First-principles data

Formula  Symmetry  Case  Method  Remark  Result
SrSn5Te6  C2/m, no. 12  -  HISS  -  computed minimum direct band gap 0.840 eV; hole effective mass (harmonic mean over directions) 0.109 m₀
Ti3Ni4Si4  C2/m, no. 12  Zr(Ti) (6-fold site), 1 out of 9  HSE06  doubtful: it includes the strain energy of another functional's geometry  substitutional energy -0.70 eV